Simulation summary

* Pb$_{2}$SnTiO$_{6}$ [P4mm], at 3 GPa: DFT-PBEsol volume 12.8 Å³/atom
* LuScAl$_{2}$O$_{6}$ [P4/mmm]: MACE-MPA-0 (machine-learned potential) bulk modulus 209 GPa
* InNbC$_{2}$ [P6$_{3}$mc], +2.4% biaxial strain in the (11-20) plane: PET-OMat-S (machine-learned potential) energy relative to the unstrained cell 11.58 meV/atom, mean in-plane stress, positive in tension 4.898 GPa
* RuIrNiCu [Pmm2], -1.5% uniaxial strain along [100]: DFT-PBE density of states within about 0.2 eV of the Fermi level 1.011 states/eV per atom, mean Fermi velocity 3.006 10⁵ m/s, energy relative to the unstrained cell 3.604 meV/atom
* InSc$_{2}$AlN$_{4}$ [P3m1]: PET-OMAD-S (machine-learned potential) formation energy -1.20 eV/atom
* Hf$_{4}$SSe$_{5}$Te$_{2}$ [P3m1], on the lattice of Pt4SSe5Te2: DFT (r2SCAN) density of states within about 0.4 eV of the Fermi level 0.177 states/eV per atom
* RuV$_{2}$WO$_{10}$ [Pmn2$_{1}$], +3% biaxial strain in the (001) plane, other dimensions held: DFT (r2SCAN) (remark: doubtful: the average over energy may be far from the value at the Fermi level itself, and can even change the other way) density of states within about 0.4 eV of the Fermi level 0.218 states/eV per atom
* titanium monoaluminide (TiAl) [P3m1]: DFT-PBE formation energy -0.10 eV/atom [measured: TiAl (γ, P4/mmm): formation enthalpy -75.32 kJ/mol (300 K)]